TiN(111), with a full layer of F in the places of the next N versus amorphous SiO2 with 4.1 OH per nm², initial uptake of tricarbonyl(trimethylenemethane)ruthenium with no inhibitor, at 10 Pa precursor | transition-state theory on r2SCAN+rVV10 (no better than guessing on published processes) (remark: this method missed its lab check on sticking probabilities; first steps on ideal surfaces, not a film's selectivity; one patch of a glass that a learned potential made; the limits are for a further step that takes 1 s or no time; the reference surface relaxed to a lower form; the slab has a lower form; this approach missed its lab check on selectivity; uptake on F-covered TiN may be too high) | lower limit of log10 of the uptake rate on F-covered TiN over that on SiO2 (250 °C): -10.8 | lower limit of log10 of the uptake rate on F-covered TiN over that on SiO2 (350 °C): -8.6 | upper limit of log10 of the uptake rate on F-covered TiN over that on SiO2 (250 °C): -9.3 | upper limit of log10 of the uptake rate on F-covered TiN over that on SiO2 (350 °C): -5.3